Calculated properties

With r2SCAN+rVV10 shifted to the HSE06 gap, we obtain for CuPtCl6 in C2/m an index of refraction at 589 nm along a principal axis tilted 18° from a of 2.49, a principal refractive index at 589 nm (axis inclined 41° to c) of 2.57 and a refractive index n$_b$ at 589 nm of 2.84.

With r2SCAN+rVV10 shifted to the HSE06 gap, we obtain for KLi$_2$RbSe$_2$ in No. 99 an index of refraction at 589 nm for light polarized perpendicular to the c-axis of 2.06 and a refractive index n in the crystallographic c direction at λ = 589 nm of 2.07.

With r2SCAN+rVV10 shifted to the HSE06 gap, we obtain for C14H11N3S2 in P-1 a principal refractive index at 589 nm (axis inclined 12° to c) of 2.71, an index of refraction at 589 nm along a principal axis tilted 20° from a of 1.54 and an index of refraction at 589 nm along a principal axis tilted 12° from b of 2.26.

Calculations on F$_6$Fr$_2$KPd in No. 139 with r2SCAN shifted to the HSE06 gap yield an index of refraction at 589 nm for light polarized perpendicular to the c-axis of 1.64 and a refractive index n in the crystallographic c direction at λ = 589 nm of 1.63.

Calculations on ClIKLi in No. 156 with r2SCAN shifted to the HSE06 gap+SOC yield an index of refraction at 589 nm for light polarized perpendicular to the c-axis of 1.71 and a refractive index n in the crystallographic c direction at λ = 589 nm of 1.67.

Calculations on Cs3Y2BiSe6 in C2/m with r2SCAN+rVV10 shifted to the HSE06 gap yield a n(589 nm, E ⊥ ab) of 2.52, a refractive index n$_b$ at 589 nm of 2.69 and a n$_a$(589 nm) of 2.70.

Calculations on F$_4$GaV in No. 15 with r2SCAN+U shifted to the HSE06 gap yield a principal refractive index at 589 nm (axis inclined 41° to c) of 1.88, a refractive index n$_b$ at 589 nm of 1.93 and an index of refraction at 589 nm along a principal axis tilted 25° from a of 2.00.

Calculations on monoclinic RbTaO3 in C2/m with r2SCAN shifted to the HSE06 gap yield a principal refractive index at 589 nm (axis inclined 18° to c) of 1.89, an index of refraction at 589 nm along a principal axis tilted 23° from a of 1.90 and a refractive index n$_b$ at 589 nm of 1.90.

With r2SCAN+rVV10 shifted to the HSE06 gap, we obtain for SrMgSn2Cl8 in P2/m a principal refractive index at 589 nm (axis inclined 40° to c) of 1.97, an index of refraction at 589 nm along a principal axis tilted 40° from a of 2.00 and a refractive index n$_b$ at 589 nm of 2.02.

With r2SCAN shifted to the HSE06 gap+SOC, we obtain for Ca2PbBr6 in C2/m an index of refraction at 589 nm along a principal axis tilted 36° from a of 1.97, a refractive index n$_b$ at 589 nm of 2.03 and a principal refractive index at 589 nm (axis inclined 42° to c) of 2.05.

With r2SCAN+rVV10 shifted to the HSE06 gap, we obtain for Br$_6$CaPuRb in No. 163 an index of refraction at 589 nm for light polarized perpendicular to the c-axis of 1.69 and a refractive index n in the crystallographic c direction at λ = 589 nm of 1.67.

With r2SCAN shifted to the HSE06 gap, we obtain for FeGeOTe in No. 19 a n$_a$(589 nm) of 2.99, a refractive index n$_b$ at 589 nm of 3.28 and a refractive index n in the crystallographic c direction at λ = 589 nm of 3.18.

With r2SCAN shifted to the HSE06 gap, we obtain for Li$_2$Se$_3$Ti in No. 12 a refractive index n$_b$ at 589 nm of 2.61, an index of refraction at 589 nm along a principal axis tilted 4° from a of 2.65 and a refractive index n for 589 nm light polarised almost normal to the a–b plane of 3.38.

Calculations on LiSO3F in C2/m with r2SCAN+rVV10 shifted to the HSE06 gap yield a principal refractive index at 589 nm (axis inclined 3° to c) of 1.47, an index of refraction at 589 nm approximately perpendicular to the bc-plane of 1.52 and a refractive index n$_b$ at 589 nm of 1.53.

Calculations on Cr$_3$O$_{12}$Y$_2$ in No. 2 with r2SCAN shifted to the HSE06 gap yield an index of refraction at 589 nm along a principal axis tilted 42° from b of 2.30, an index of refraction at 589 nm along a principal axis tilted 47° from a of 2.34 and a principal refractive index at 589 nm (axis inclined 43° to c) of 2.35.

Calculations on GdPuO4 in I41/amd with r2SCAN shifted to the HSE06 gap yield an index of refraction at 589 nm for light polarized perpendicular to the c-axis of 2.88 and a refractive index n in the crystallographic c direction at λ = 589 nm of 3.45.

With r2SCAN shifted to the HSE06 gap, we obtain for Br$_2$O$_5$Sb$_4$ in No. 14 a principal refractive index at 589 nm (axis inclined 30° to c) of 2.25, an index of refraction at 589 nm along a principal axis tilted 21° from a of 2.30 and a refractive index n$_b$ at 589 nm of 2.38.

Calculations on BaBiO2I in Cmcm with r2SCAN shifted to the HSE06 gap+SOC yield a n$_a$(589 nm) of 2.20, a refractive index n$_b$ at 589 nm of 2.11 and a refractive index n in the crystallographic c direction at λ = 589 nm of 2.25.

With r2SCAN shifted to the HSE06 gap+SOC, we obtain for PbSe in No. 63 a n$_a$(589 nm) of 4.79, a refractive index n$_b$ at 589 nm of 4.23 and a refractive index n in the crystallographic c direction at λ = 589 nm of 4.86. In the lab, PbSe (Fm-3m) shows a refractive index of 4.59 (at 3000 nm, 298 K, reflection coefficient) and a refractive index of 4.7.

Calculations on Cs$_2$Te$_3$V in No. 63 with r2SCAN+rVV10 shifted to the HSE06 gap yield a n$_a$(589 nm) of 2.54, a refractive index n$_b$ at 589 nm of 2.35 and a refractive index n in the crystallographic c direction at λ = 589 nm of 2.91.

With r2SCAN shifted to the HSE06 gap, we obtain for Na2Ti3O7 in P21/m a refractive index n$_b$ at 589 nm of 2.03, an index of refraction at 589 nm along a principal axis tilted 33° from a of 2.07 and a principal refractive index at 589 nm (axis inclined 22° to c) of 2.11.

With r2SCAN+rVV10 shifted to the HSE06 gap, we obtain for HoRb$_2$Se$_4$Sm in No. 10 a n(589 nm, E ⊥ ab) of 2.32, a refractive index n$_b$ at 589 nm of 2.48 and a n$_a$(589 nm) of 2.48.

Calculations on IrAsTe in P21/c with r2SCAN shifted to the HSE06 gap yield a principal refractive index at 589 nm (axis inclined 46° to c) of 4.91, a refractive index n$_b$ at 589 nm of 5.26 and an index of refraction at 589 nm along a principal axis tilted 32° from a of 5.55.

Calculations on C$_7$H$_7$N$_2$O$_8$Pr in No. 2 with r2SCAN+rVV10 shifted to the HSE06 gap yield an index of refraction at 589 nm along a principal axis tilted 44° from a of 1.56, an index of refraction at 589 nm along a principal axis tilted 56° from b of 1.77 and a principal refractive index at 589 nm (axis inclined 48° to c) of 1.86.